First-principles data

Q: What does DD-r2SCANH give for MgZn₅CdTe₇ (Cm)?
A: The computed smallest direct gap is 2.322 eV.